crystal; symmetry; system; method; remark; result
Fe5Ir; P4/mmm; (101) slab, 8.0 Å slab; DFT (PBEsol); -; calculated energy band gap 0.0 eV
Ga4NbO16P2V; I-4; -; r2SCAN meta-GGA; doubtful; directionally averaged hole effective mass (harmonic mean) 7.472 mₑ
CuIr4Pd3; C222; -; PET-OMat-S (machine-learned potential); -; incompressibility 255 GPa
ordered Mg0.5Cd0.5Se0.75Te0.25; Cm; -; HSE06 hybrid DFT; -; "calculated widest gap in the density of states around EF 1.930 eV; calculated occupied-unoccupied gap 1.930 eV"